At the r²SCAN+rVV10 level, a surface Mo atom (bonded to 2 O and 10 Mo, and to N of the adsorbate; 1.0 Å below the adsorbate-free surface's top heavy atom) beside reacted HfCp(NMe2)3 (split into C9H17HfN2 (on Mo and O) and C2H6N (on Mo)) on Mo(110) slab with a p(2×1) array of O adatoms in threefold-coordinated hollows (½ monolayer) (adsorbate coverage of 0.89 per nm²) (remark: other products may be lower) shows a shortest Mo–O bond length of 2.05 Å, a longest Mo–O bond length of 2.16 Å, a shortest Mo–Mo bond of 2.59 Å, a d_max(Mo–Mo) of 3.28 Å and a Mo(surface)-N(adsorbate) bond distance of 2.22 Å.